Computed values

| crystal | system | method | remark | result |
|---|---|---|---|---|
| thermal ALD of Al3Ti on Al-terminated Al3Ti(110) from Ti(N(CH3)2)2Cl2, then AlI3, then H2 | doses: 10 Pa for 2 s then 100 Pa for 10 s then 100 Pa for 10 s, with 5 s purges | a mean-field microkinetic model on r2SCAN+rVV10//rev-vdW-DF2 (worse than guessing on published processes) | this model missed its lab check; growth from the precursor alone may be false; the model has no sink for the precursor's carbon, so any that stays limits growth; saturation is unsure, as dense layers rebuild the surface; no growth of Al3Ti, with solid TiC favoured; that may be false, as this functional puts deposition too far uphill; not yet steady | net Al loading per cycle at T = 200 °C 0.0069 atoms/nm²; net Ti loading per cycle at T = 200 °C 0.00 atoms/nm²; net Al loading per cycle at T = 300 °C 0.0080 atoms/nm²; net Ti loading per cycle at T = 300 °C 0.00 atoms/nm² |
| thermal ALD of Al3Sc on Al/Sc-terminated Al3Sc(111) from Sc(Me-amd)Cp2, then AlH3(N(CH3)3) | doses: 10 Pa for 2 s then 100 Pa for 10 s, with 5 s purges, Me-amd: N,N'-dimethylacetamidinate | a mean-field microkinetic model on r2SCAN+rVV10//rev-vdW-DF2 (worse than guessing on published processes) | this model missed its lab check; the model has no sink for the precursor's carbon, so any that stays limits growth; saturation is unsure, as dense layers rebuild the surface; the cycles deposit an excess of the co-reactant's metal, with solid AlN favoured; the co-reactant alone keeps depositing its own metal | net Al loading per cycle at T = 100 °C 64000 atoms/nm²; net Sc loading per cycle at T = 100 °C 0.00 atoms/nm²; net Al loading per cycle at T = 200 °C 3.6e+06 atoms/nm²; net Sc loading per cycle at T = 200 °C 0.00 atoms/nm²; net Al loading per cycle at T = 300 °C 1.2e+07 atoms/nm²; net Sc loading per cycle at T = 300 °C 0.00 atoms/nm² |
| thermal CoAl ALD on CoAl(110) (Al/Co termination) with the pulse sequence Co(Me-amd)2 → Al(CH₃)₃ → H₂ | doses: 10 Pa for 2 s then 100 Pa for 10 s then 100 Pa for 10 s, with 5 s purges, Me-amd: N,N'-dimethylacetamidinate | a mean-field microkinetic model on rev-vdW-DF2 (worse than guessing on published processes) | this model missed its lab check; the model has no sink for the precursor's carbon, so any that stays limits growth; growth, off the film's composition, with solid AlN favoured; the co-reactant alone keeps depositing its own metal | net Al loading per cycle at T = 300 °C 7.8 atoms/nm²; net Co loading per cycle at T = 300 °C 2.9 atoms/nm² |
| thermal AB-cycle ALD of IrAl (A = Ir(CH₂CHCH₂)₃, B = Al(CH₃)₃) on Al/Ir-terminated IrAl(110) | doses: 10 Pa for 2 s then 100 Pa for 10 s, with 5 s purges | a mean-field microkinetic model on rev-vdW-DF2 (worse than guessing on published processes) | this model missed its lab check; the model has no sink for the precursor's carbon, so any that stays limits growth; the cycles deposit an excess of the co-reactant's metal, with solid C favoured; the co-reactant alone keeps depositing its own metal | net Al loading per cycle at T = 300 °C 1.5 atoms/nm²; net Ir loading per cycle at T = 300 °C 0.00 atoms/nm²; net Al loading per cycle at T = 400 °C 100 atoms/nm²; net Ir loading per cycle at T = 400 °C 0.011 atoms/nm² |
| thermal ALD of TiAl on Al-terminated γ-TiAl(110) from TiCpCl3, then Al(CH3)3, then H2 | doses: 10 Pa for 2 s then 100 Pa for 10 s then 100 Pa for 10 s, with 5 s purges | a mean-field microkinetic model on optB88-vdW//rev-vdW-DF2 (worse than guessing on published processes) | this model missed its lab check; the model has no sink for the precursor's carbon, so any that stays limits growth; saturation is unsure, as dense layers rebuild the surface; no growth of TiAl, with solid TiC favoured; that may be false, as this functional puts deposition too far uphill; not yet steady | net Al loading per cycle at T = 200 °C 0.00 atoms/nm²; net Ti loading per cycle at T = 200 °C 0.00 atoms/nm²; net Al loading per cycle at T = 300 °C 0.042 atoms/nm²; net Ti loading per cycle at T = 300 °C 0.00 atoms/nm² |
| thermal ALD of NiAl on Al/Ni-terminated NiAl(110) from Ni(tmeda)Cl2, then AlH3(N(CH3)3) | doses: 10 Pa for 2 s then 100 Pa for 10 s, with 5 s purges, tmeda: tetramethylethylenediamine | a mean-field microkinetic model on r2SCAN+rVV10//rev-vdW-DF2 (worse than guessing on published processes) | this model missed its lab check; the model has no sink for the precursor's carbon, so any that stays limits growth; the precursor may be bound too weakly, as this method favours another spin; the cycles deposit an excess of the co-reactant's metal, with solid AlN favoured; the co-reactant alone keeps depositing its own metal; the outcome rests on a by-product's vapour pressure, which is very unsure | net Al loading per cycle at T = 300 °C 70000 atoms/nm²; net Ni loading per cycle at T = 300 °C 0.062 atoms/nm² |
| RhAl thermal ALD on Al/Rh-terminated RhAl(110) using Rh(CH₂CHCH₂)(CO)₂ followed by Al(CH₃CH(CH₂)CH₃)3 | doses: 10 Pa for 2 s then 100 Pa for 10 s, with 5 s purges | a mean-field microkinetic model on RPBE//rev-vdW-DF2 (worse than guessing on published processes) | this model missed its lab check; the model has no sink for the precursor's carbon, so any that stays limits growth; self-limited growth, off the film's composition, with solid C favoured | net Al loading per cycle at T = 200 °C 0.00 atoms/nm²; net Rh loading per cycle at T = 200 °C 6.4 atoms/nm² |
| Al₃Ta thermal ALD with alternating Ta(CH₃O)₅ and AlH(CH₃)₂ pulses, Ta(CH₃O)₅ first, on Al-terminated Al₃Ta(110) | doses: 10 Pa for 2 s then 100 Pa for 10 s, with 5 s purges | a mean-field microkinetic model on RPBE//rev-vdW-DF2 (worse than guessing on published processes) | this model missed its lab check; the model has no sink for the precursor's carbon, so any that stays limits growth; saturation is unsure, as dense layers rebuild the surface; the cycles deposit an excess of the co-reactant's metal, with solid Al2O3 favoured; the co-reactant alone keeps depositing its own metal | net Al loading per cycle at T = 300 °C 8.3 atoms/nm²; net Ta loading per cycle at T = 300 °C 0.0068 atoms/nm²; net Al loading per cycle at T = 400 °C 260 atoms/nm²; net Ta loading per cycle at T = 400 °C 0.0054 atoms/nm² |
| thermal ALD of RuAl on Al-terminated RuAl(100) from Ru(EtCp)2, then Al(CH3)2Cl, then H2 | doses: 10 Pa for 2 s then 100 Pa for 10 s then 100 Pa for 10 s, with 5 s purges | a mean-field microkinetic model on RPBE//rev-vdW-DF2 (worse than guessing on published processes) | this model missed its lab check; depends on steps whose barriers are unknown; the model has no sink for the precursor's carbon, so any that stays limits growth; no growth of RuAl; that may be false, as this functional puts deposition too far uphill | net Al loading per cycle at T = 100 °C 0.00 atoms/nm²; net Ru loading per cycle at T = 100 °C 0.00 atoms/nm² |
| thermal ALD of CuAl2 on Al-terminated θ-CuAl2(001) from Cu(P(CH3)3)Cp, then Al(CH3)2Cl, then H2 | doses: 10 Pa for 2 s then 100 Pa for 10 s then 100 Pa for 10 s, with 5 s purges | a mean-field microkinetic model on r2SCAN+rVV10//rev-vdW-DF2 (worse than guessing on published processes) | this model missed its lab check; the precursor already loosens a ligand as it lands; the model has no sink for the precursor's carbon, so any that stays limits growth; saturation is unsure, as dense layers rebuild the surface; no growth of CuAl2, with solid C favoured; that may be false, as this functional puts deposition too far uphill; not yet steady | net Al loading per cycle at T = 100 °C 0.00 atoms/nm²; net Cu loading per cycle at T = 100 °C 0.017 atoms/nm²; net Al loading per cycle at T = 200 °C 0.018 atoms/nm²; net Cu loading per cycle at T = 200 °C 0.041 atoms/nm² |